compound	space group	method	result
KCr2OF5	P4/mmm	DFT (PBE)	volume 13.3 Å^3/atom
monoclinic AgOsO3	C2/m	DFT (r2SCAN)	volume 13.6 Å^3/atom
tetragonal Li2EuSiO4	I-42m	DFT (PBE)	density ρ 4.70 g cm⁻³; E_coh per atom 5.40 eV atom⁻¹
tetragonal CaMnFeGe2	I-4m2	DFT (r2SCAN)	maximum local moment m_max 3.49 μB; spontaneous magnetization 0.00 T; abs((N_↑ − N_↓)/(N_↑ + N_↓)) at E_F 0.0 %; energy gain of the FM state over the most stable alternative spin configuration -73 meV per magnetic atom